Calculated properties

crystal; system; method; remark; C_Q (e²qQ/h) of ⁷¹Ga [MHz]
amorphous Ga2O3; Ga atom (bonded to 5 O at 1.85 to 2.09 Å), defect-free, quenched sample 4; HSE06 on r²SCAN geometries; "such values missed their lab check; a learned potential made the glass; the sign means little, as η is near 1"; 9.3
amorphous InGaZnO4 (cooled at 270 K/ps); Ga atom (bonded to 4 O at 1.84 to 1.85 Å) (the lower in coupling of 2 such), defect-free, quenched sample 6; HSE06 on r²SCAN geometries; "such values missed their lab check; a learned potential made the glass"; 10.9